Computed values

| formula | space group | case | theory | E_vac − EF [eV] |
|---|---|---|---|---|
| AlLaMg | Imma | (0 0 1) facet | r2SCAN meta-GGA | 2.9 |